triclinic C₁₉H₂₁NO₃ (P1) / r²SCAN+rVV10 / E above hull: 167 meV per atom / crystal binding energy relative to isolated atoms: 4.92 eV per atom / mass per unit volume: 1.37 g cm⁻³
tetragonal Ca₂NiIr₄Ge₃ (P4̄m2) / r2SCAN / bulk modulus B: 156 GPa
cubic BaFeAl₃ (Pm3̄m) / r2SCAN / number of electrons in occupied 5p states per Ba atom: 5.9 / DOS-weighted average of E − EF over occupied Ba 5p states: -13.60 eV / number of electrons in occupied 3d states per Fe atom: 7.1 / DOS-weighted average of E − EF over occupied Fe 3d states: -2.34 eV / number of electrons in occupied 3p states per Al atom: 2.3 / DOS-weighted average of E − EF over occupied Al 3p states: -2.71 eV
monoclinic NbMoS₄ (Pm) / r²SCAN+rVV10 shifted to the HSE06 gap / refractive index along c* at a wavelength of 589 nm: 2.57 / refractive index along the a axis at 589 nm: 3.26 / refractive index for 589 nm light polarised parallel to the b-axis: 3.50